With DFT-r2SCAN, we obtain for an O atom (bonded to 3 Ga; 2.68 Å from the defect) at an O vacancy with one H 6.8 Å away (charge +1; as H on metal; the missing O was bonded to 2 In, 1 Ga and 1 Zn; the metals nearest to the vacant site are Zn at 1.9 Å, In at 1.9 Å, Ga at 2.3 Å, In at 2.5 Å and In at 3.4 Å) in amorphous In-Ga-Zn oxide (In:Ga:Zn = 3:2:1) (remark: such values missed their lab check; a learned potential made the glass; includes a lasting rearrangement of the glass) a nuclear quadrupole coupling constant C_Q of ¹⁷O of 5.53 MHz and a quadrupole asymmetry parameter η of 0.42. With LAK on r2SCAN geometries, we obtain for an O atom (bonded to 2 In and 1 Ga; 3.82 Å from the defect) at an O vacancy holding two H (charge 0; as two H on metals; the missing O was bonded to 2 Ga; nearest metals Ga at 1.7 Å, Ga at 1.9 Å, Ga at 2.6 Å, In at 3.4 Å and In at 3.5 Å) in amorphous indium-gallium oxide (1:2 In:Ga) (remark: such values missed their lab check; a learned potential made the glass; includes a lasting rearrangement of the glass) a nuclear quadrupole coupling constant C_Q of ¹⁷O of 4.84 MHz.